DFT results

HSE06 gives orthorhombic Al2CuRu (space group Cmme) an average DOS within approximately ±0.2 eV of the Fermi level of 0.347 states/eV per atom.
r²SCAN+rVV10 predicts that Os6AlSi (space group P4/mmm) has an average DOS within approximately ±0.2 eV of the Fermi level of 1.397 states/eV per atom.
MS2 predicts that HfTi2B6 (space group P6/mmm) (on the lattice of HfZr2B6) has an average DOS within approximately ±0.2 eV of the Fermi level of 0.138 states/eV per atom.
HSE06 predicts that orthorhombic Ag3Ru3MoW (space group Amm2) (fixed WMoRu3Ir3 cell) has an average DOS within approximately ±0.2 eV of the Fermi level of 0.399 states/eV per atom.